DFT results

Cr2Rh3Zn (space group Pmmm) by r2SCAN (remark: With all its spins parallel, the crystal lies 78 meV per spin above this order in r2SCAN, which is far less than in the model. So its spins don't follow the model, and none of these values can be relied on) => average chromium spin moment with its induced spin polarisation included 2.55 μB
PbAmI4 (space group C2/m) by r2SCAN+rVV10 => minimum Am–I interatomic distance 3.22 angstrom, minimum Pb–I interatomic distance 3.24 angstrom
CaAg2SiTe4 (space group I-42m) by r2SCAN+rVV10 => electron mass m* in the basal (ab) plane 0.99 m0, conduction-band effective mass along c 0.81 m0
Ac2FeIrO8 (space group P-1) by HSE06 => max. abs. magnetic moment per Fe atom (within atomic spheres) 3.15 μB, max. abs. magnetic moment per Ir atom (within atomic spheres) 1.05 μB, max. abs. magnetic moment per O atom (within atomic spheres) 0.35 μB
V3WFe2 (space group P4/mmm) by r2SCAN => Drude plasma energy ħΩ_p 5.05 eV, Fermi velocity v_F (rms) 4.28 ×10⁵ m/s, product of resistivity and mean free path 8.89 ×10⁻¹⁶ Ω m², lowest Drude plasma frequency 5.04 eV, highest plasma frequency ω_p in any direction 5.06 eV, product of resistivity and electron mean free path along the most favourable axis 8.89 ×10⁻¹⁶ Ω m²
C13H16N4O5 (space group Cc) by r2SCAN+rVV10 => hole eff. mass (3° from a) 6.9 m0, hole mass along the b-axis 12 m0
C5H6N4 (space group P-1) by r2SCAN+rVV10 => minimum H–N interatomic distance 1.01 angstrom, minimum C–H interatomic distance 1.08 angstrom, minimum C–N interatomic distance 1.29 angstrom
AgCu3Mn4O12 (space group Im-3) by r2SCAN+U => bulk modulus B_0 208 GPa